DFT results

Compound  Space group  Case  Theory  Result
HfTi2Al2  -  thin (100)-oriented layer, around 7 Å in thickness, indices relative to the ordered structure's axes  hybrid DFT (HSE06)  theoretical band gap 0.00 eV
MgScPtCu  F-43m  Ni(Pt), 1 out of 8  DFT (r2SCAN)  density of states within about 0.4 eV of the Fermi energy 0.546 states/eV per atom
Fe5Al  P4/mmm  In(Al), 1 out of 4  PBEsol+DMFT  largest persistent d-electron local moment in the paramagnet 1.980 μ_B; largest equal-time local magnetic moment of any d shell 2.426 μ_B
PtAu4  I4/m  (101) surface plane, 3.4 Å thin film  AM05  work function 4.99 eV